DFT results

tetragonal ZrTi3Cu2(001) (P4mm), terminated by Cu over Ti
functional: r²SCAN
WF: 4.39 eV

orthorhombic SrIn2S4 (Fddd), Ni replacing In (Ni_{In}), Wyckoff position 32h (0.09, 0, 0.95), at the chemical potential limit most favourable to the defect
functional: r²SCAN+rVV10 with HSE06 band edges
remark: further charges may be stable
energy of defect formation with the Fermi level at the gap centre: 1.10 eV

monoclinic Sr4Bi2O9 (P21/c), N replacing O (N_{O}), Wyckoff 4e, x = 0.23, y = 0.54, z = 0.47
functional: r²SCAN with HSE06 band edges
ZPL energy for hole capture by the -1 charge state: 1.94 eV
relaxation energy for hole capture in charge state -1: 0.89 eV
mean phonon energy of the q → q + 1 hole-capture transition with q = -1: 40 meV
lower bound on the Huang–Rhys factor S for hole capture in charge state -1: 22.1
classical energy barrier for hole capture by multiphonon emission at charge -1: 0.31 eV
free-to-bound emission peak (radiative hole capture, initial q = -1): 1.04 eV

zavaritskite (BiOF) (P4/nmm), (001)-oriented surface, terminated by F over Bi, from the bulk band edges
functional: r²SCAN
electron affinity (EA): 3.10 eV

tetragonal BeGeP2(101) (I-42d), terminated by half a plane of P over Be, from the bulk band edges
functional: HSE06
electron affinity (EA): 3.68 eV

orthorhombic Y2Rh2CuSi3(001) (Amm2), terminated by Y over Si, 2 Rh, Si, Y and Si
functional: r²SCAN
WF: 2.86 eV

monoclinic CaO2 (C2/c), Cl replacing O (Cl_{O})
functional: r²SCAN with HSE06 band edges
zero-phonon energy for electron capture at a centre of charge 0: 3.35 eV
Franck–Condon shift for electron capture at charge 0: 1.91 eV
mean phonon energy Eph for capture of an electron by the 0 charge state: 35 meV
lower bound to the Huang-Rhys S factor for electron capture at a centre in charge state 0: 54.4
classical barrier for nonradiative electron capture in the 0 charge state: 0.28 eV
emission peak energy for radiative electron capture in charge state 0: 1.45 eV

monoclinic Sr2Ge3O8(31-1) (C2/m), terminated by O over O and Ge, from the bulk band edges
functional: r²SCAN
electron affinity (EA): 2.98 eV

trigonal Zn2TeSe (P3m1), Se antisite on the Zn site (Se_{Zn}), Wyck. 1b, frac. coords. 1/3 2/3 0.47
functional: r²SCAN+rVV10 with HSE06 band edges
remark: further charges may be stable
(2+/1+) defect level above the top of the valence band: 0.04 eV
(2+/1+) defect level below the bottom of the conduction band: 1.46 eV
(1+/0) defect level above the top of the valence band: 0.30 eV
(1+/0) defect level below the bottom of the conduction band: 1.20 eV
(0/2−) defect level above the top of the valence band: 0.99 eV
(0/2−) defect level below the bottom of the conduction band: 0.51 eV

tetragonal LaIr2Ga2(103) (I4/mmm), terminated by Ir over Ga
functional: r²SCAN
specific surface energy: 1.45 J/m²

NaCl-type YBi(110), terminated by half a plane of YBi over YBi
functional: r²SCAN+rVV10
WF: 4.03 eV

orthorhombic Cu2CdSiS4 (Pmn21), Si antisite on the Cu site (Si_{Cu}), at the chemical potential limit most favorable to the defect
functional: r²SCAN with HSE06 band edges
energy of formation for net charge +3 with the electron chemical potential at the VBM: 0.61 eV
energy of formation for net charge +2 with the electron chemical potential at the VBM: 1.27 eV
energy of formation for net charge +1 with the electron chemical potential at the VBM: 1.54 eV
energy of formation for net charge 0 with the electron chemical potential at the VBM: 3.51 eV
energy of formation for net charge -1 with the electron chemical potential at the VBM: 4.80 eV
energy of formation for net charge -2 with the electron chemical potential at the VBM: 7.36 eV

La5Rh4 (Pnma), (001) surface, ending in 2 La over 2 La and Rh
functional: r²SCAN
specific surface energy: 0.88 J/m²

orthorhombic Zn3WN4 (Pmn21), native Zn interstitial (Zn_{i})
functional: r²SCAN with HSE06 band edges
remark: further charges may be stable
free-to-bound emission linewidth at 300 K (hole capture in charge state +1): 0.47 eV

orthorhombic ZrO2 (Pca21), Au replacing Zr (Au_{Zr})
functional: HSE06
(2−/3−) defect level above the top of the valence band: 3.30 eV
(2−/3−) defect level below the bottom of the conduction band: 2.20 eV

orthorhombic Cu2ZnSnSe2S2(100) (Fmm2), terminated by ZnSnSe2 over Cu2S2, from the bulk band edges
functional: r²SCAN
ionization potential: 5.35 eV

4H-SiC (P63mc), S on C's site next to Si on C's site
functional: HSE06
binding energy of the complex ((S_{C}-Si_{C})²⁺ from S_{C}²⁺ + Si_{C}⁰, > 0 is attractive): -0.01 eV
binding energy of the complex ((S_{C}-Si_{C})¹⁺ from S_{C}¹⁺ + Si_{C}⁰, > 0 is attractive): -0.03 eV
binding energy of the complex ((S_{C}-Si_{C})⁰ from S_{C}⁰ + Si_{C}⁰, > 0 is attractive): -0.02 eV

tetragonal TaSe4(110) (P4/mcc), terminated by Se over Se and Ta
functional: r²SCAN
mean of the two principal surface stresses (tension positive): -0.2 N/m

Ca0.25Sc0.75Cu2Si2 (I4/mmm), random-alloy phase
functional: r²SCAN
E_f: -0.50 eV/atom

tetragonal MgGa2SiAs4 (I-42m), Ga antisite on the Mg site (Ga_{Mg}), at the chemical potential limit most favorable to the defect
functional: r²SCAN with HSE06 band edges
energy of defect formation with the Fermi level at the gap centre: 0.11 eV

cubic Mg3As2 (Ia-3), Li interstitial defect (Li_{i})
functional: HSE06
(1+/0) defect level above the top of the valence band: 2.02 eV
(1+/0) defect level below the bottom of the conduction band: 0.03 eV

Ag2ZnSnS4 (I-42m), interstitial H
functional: HSE06
(1+/1−) defect level above the top of the valence band: 1.19 eV
(1+/1−) defect level below the bottom of the conduction band: 0.15 eV

cubic Y2O3, defect pair of an O-site vacancy and Ge replacing Y (V_{O}–Ge_{Y})
functional: HSE06
remark: some electrons of Ge_Y(-3) may be the host's own
binding energy of the complex ((Ge_{Y}-V_{O})³⁻ from Ge_{Y}³⁻ + V_{O}⁰, > 0 is attractive): 1.88 eV

WMoB (25% W) (I41/amd), random-alloy phase
functional: r²SCAN
average volume per atom: 10.3 Å³ per atom

m-HfO2, defect pair of S replacing O and Nb replacing Hf (S_{O}–Nb_{Hf})
functional: r²SCAN
remark: Nb_Hf–S_O(+7) may not be converged; the host may rearrange around S_O(+6); S_O(+6) may not be converged; a level of Nb_Hf–S_O may be missing
binding energy of the complex ((Nb_{Hf}-S_{O})⁷⁺ from Nb_{Hf}¹⁺ + S_{O}⁶⁺, > 0 is attractive): -1.31 eV

orthorhombic Cu7Ag(011) (Pmmm), terminated by half a plane of Cu over Cu, Cu, Cu and Ag
functional: r²SCAN
change in distance of the outermost Cu atoms from the slab midplane on relaxation: -0.18 Å

alpha-Al2O3 (R-3c), Si on Al's site next to a vacancy of Al
functional: HSE06
remark: Si_Al–v_Al(+2) can rearrange into a lower defect; the host may rearrange around Si_Al–v_Al(+2); Si_Al–v_Al can rearrange into a lower defect
total magnetisation (charge state +2): 2 μB

triclinic RuP3(001) (P-1), terminated by P over Ru
functional: r²SCAN
change in distance of the outermost P atoms from the slab midplane on relaxation: 0.07 Å

ε-Bi2O3, N replacing O (N_{O}), Wyckoff 8e, x = 0.13, y = 0.06, z = 0.83
functional: r²SCAN with HSE06 band edges
number of unpaired electrons (q = +3): 2
number of unpaired electrons (q = +2): 1
number of unpaired electrons (q = +1): 0.00
number of unpaired electrons (q = -1): 0.00

triclinic Gd3BiO7(010) (P-1), terminated by 3 O over Gd, from the bulk band edges
functional: HSE06
ionization potential: 6.83 eV

double perovskite NaBa2ReO6(100), terminated by NaReO4 over O, from the bulk band edges
functional: HSE06
electron affinity (EA): 4.39 eV

InAlAs2 (R3m), interstitial Al
functional: HSE06
remark: further charges may be stable
(3+/2+) defect level above the top of the valence band: 0.79 eV
(3+/2+) defect level below the bottom of the conduction band: 0.59 eV
(2+/1+) defect level above the top of the valence band: 1.09 eV
(2+/1+) defect level below the bottom of the conduction band: 0.30 eV
(1+/0) defect level above the top of the valence band: 1.38 eV
(1+/0) defect level below the bottom of the conduction band: 0.00 eV